First-principles data

ωB97M-V//ωB97X-D3(BJ) gives the gas-phase dissociative electron attachment e⁻ + GeMe2Cl2 → GeMeCl2⁻ + CH3 (remark: not checked against measurements) a 0 K thermochemical limit for the reaction of 0.46 eV.
r2SCAN-D4//ωB97X-D3(BJ) predicts that the gas-phase ion-pair formation e⁻ + Mo(NtBu)H2 → MoH2⁻ + NtBu⁺ (rearranged) + e⁻ (remark: not checked against measurements) has a 0 K thermochemical limit for the reaction of 9.24 eV.
r2SCAN-D4//ωB97X-D3(BJ) predicts that the gas-phase dissociative electron attachment e⁻ + Rh(hfac)(cod) → Rh(cod)⁻ + hfac (cod: 1,5-cyclooctadiene, hfac: hexafluoroacetylacetonato) (remark: not checked against measurements; a ground state's spin is unsure) has a 0 K thermochemical limit for the reaction of 4.74 eV.
r2SCAN-D4//ωB97X-D3(BJ) predicts that the NO⁻ + Mo(CO) fragmentation channel in DEA to gaseous Mo(CO)(NO) (remark: not checked against measurements; a ground state's spin is unsure) has a 0 K thermochemical limit for the reaction of 2.96 eV.